DFT results

r2SCAN molecular dynamics predicts that the recoil ejection of Si from the surface of bare C54-TiSi2(001) (kick along the outward normal to the Si atom, which has 4 Si-Ti and 3 Si-Si bonds to the surface and is outermost, 1.57 nm² cell at 0 K, one trajectory after a recoil of 5.949 eV) has a normal component of the Si kinetic energy after 80.44 fs of 0.83 eV, a normal component of the Si kinetic energy after 107.01 fs of 0.45 eV and a normal component of the Si kinetic energy after 138.81 fs of 0.25 eV.